DFT results

- monoclinic ZrPtS4 (P2/m, no. 10), +1% strain along [001], no Poisson relaxation: rVV10 theoretical lowest direct bandgap 0.834 eV
- MgTiAg4 (Cmmm): DFT-LDA formation enthalpy -0.12 eV/atom
- hexagonal CsRbPdGe2 (P-6m2, no. 187): DFT (r2SCAN) volume per atom 44.7 A^3/atom
- rhombohedral InGaMgSe4 (R3m, no. 160): SCAN+rVV10 volume per atom 25.4 A^3/atom
- trigonal ordered Ta0.5Nb0.5Co2 (P-3m1, no. 164): DFT (PBEsol) volume per atom 12.2 A^3/atom
- monoclinic Na2ScBiSe2S2 (P2/m, no. 10), (001) biaxial strain, ε = +1%: v2-sregTM absorption edge at α = 10 μm⁻¹ 2.472 eV, reflectivity at 589 nm 30.18 %, index of refraction n for 589 nm light 3.438, imaginary part of the refractive index at 589 nm 0.013, index of refraction n for 193 nm light 1.053, imaginary part of the refractive index at 193 nm 1.412
- tetragonal WV4 (I4/m, no. 87), (001) biaxial strain, ε = -1%: PBEsol+DMFT long-time d-shell moment in the paramagnet (maximum over sites) 0.287 Bohr magnetons, largest instantaneous d-shell magnetic moment 1.881 Bohr magnetons, mass enhancement factor 1.276
- orthorhombic MoPt (Pmma, no. 51), -0.5% uniaxial strain parallel to [100]: hybrid DFT (HSE06) density of electronic states g(E) within roughly 0.2 eV on either side of the Fermi level 0.397 states/eV per atom, ⟨v_F⟩ 5.807 10⁵ m/s, elastic strain energy 0.633 meV atom⁻¹, uniaxial normal stress (compression negative) -2.829 GPa